Simulation summary

At the PBE level, Zn4S2SeTe (P1) (P1 order with 58% unlike pairs) shows a mean electron mass of 0.12 m_e.
According to PBEsol, SnGeS2 (R-3m) has a bulk modulus of 66 GPa.